DFT results

CsCuPaSe3 [#63] by HSE06 => calculated bandgap 2.12 eV
ZrMo2Mn9 [Cm] by r2SCAN => unscreened plasma frequency 1.68 eV, root mean square (RMS) electron velocity on the Fermi surface 1.56 ×10⁵ m/s, ρ_0 × λ 29.5 ×10⁻¹⁶ Ω m², lowest free-carrier plasma energy 1.31 eV, highest plasma frequency ω_p in any direction 1.94 eV, resistivity–mean free path product along the best axis 22.4 ×10⁻¹⁶ Ω m²